First-principles data

crystal; space group; theory; result
RbFeMo2O8; P-3; r2SCAN+U; "V_zz(Mo) 2.37 ×10²¹ V/m²; asymmetry parameter of the electric field gradient at Mo 0.01; magnitude of the Mo quadrupole coupling constant 1.26 MHz; highest pure quadrupole resonance frequency of molybdenum 0.378 MHz"
FeRh2Ir; Cm, monoclinic; DFT (r2SCAN); "V_zz(Fe) 1.20 ×10²¹ V/m²; asymmetry parameter of the electric field gradient at Fe 0.69"
BaMnP2O7; P21/c, monoclinic; r2SCAN+U; "V_zz(Ba) 7.73 ×10²¹ V/m²; asymmetry parameter of the electric field gradient at Ba 0.94; magnitude of the Ba quadrupole coupling constant 44.1 MHz; highest pure quadrupole resonance frequency of barium 25.1 MHz; V_zz(Mn) 6.78 ×10²¹ V/m²; asymmetry parameter of the electric field gradient at Mn 0.18"
Y6Pd5Ga; Cmmm, orthorhombic; DFT (r2SCAN); "V_zz(Ga) -1.55 ×10²¹ V/m²; asymmetry parameter of the electric field gradient at Ga 0.32; magnitude of the Ga quadrupole coupling constant 6.42 MHz; highest pure quadrupole resonance frequency of gallium 3.26 MHz"